Calculated properties

| formula | symmetry | system | method | result |
|---|---|---|---|---|
| tetragonal Ir<sub>4</sub>PtAl<sub>5</sub> | P4/mmm, No. 123 | - | HSE06 hybrid DFT | N(E) within ~0.2 eV of E<sub>F</sub> 0.122 states/eV per atom |
| monoclinic CsAgAu<sub>2</sub>Se<sub>2</sub> | C2/m, No. 12 | neutral vacancy on the Ag sublattice (V<sub>Ag</sub>), 36-atom simulation cell | r2SCAN meta-GGA | average outward breathing displacement of the defect's nearest neighbours -0.085 Å; largest host-atom relaxation distance 0.157 Å |